First-principles data

compound  system  functional  remark  result
H-terminated Si0.5Ge0.5(100)-(2×1) (one H per dimer atom)  surface Ge atom (bonded to 2 H and 2 Si; 0.1 Å above the adsorbate-free surface's top heavy atom) beside intact adsorbed NH, adsorbate coverage of 0.82 per nm²  HSE06 ΔSCF on r²SCAN+rVV10 geometries  one random arrangement of the alloy; a 3p hole stands in for the 3d one; at best metastable, as a reacted form is lower; a bond of the surface opens  Ge 3d5/2 BE (vs. E_vac of the adsorbate-free surface, one-point calibration to experiment) 34.12 eV; Ge 3d5/2 core-level shift with respect to the substrate line 0.44 eV
bare Ge(100), with buckled dimers (p(2×2))  surface Ge atom (bonded to 3 Ge, and to Mg of the adsorbate; 0.2 Å below the adsorbate-free surface's top heavy atom; one of 2 alike) beside the adsorbed product of the step MgCp2 → Mg(C5H5)* + C5H5*, coverage 0.78 per nm²  r²SCAN ΔSCF on r²SCAN+rVV10 geometries  its lab check passed, but had no case like this; a 3p hole stands in for the 3d one; the product may have lower forms  Ge 3d5/2 BE (vs. E_vac of the adsorbate-free surface, one-point calibration to experiment) 33.22 eV; Ge 3d5/2 core-level shift with respect to the substrate line -0.58 eV; Ge 3d5/2 XPS shift due to initial-state effects, measured from the substrate's own peak -0.60 eV; relaxation contribution to the Ge 3d5/2 chemical shift with respect to the substrate peak 0.02 eV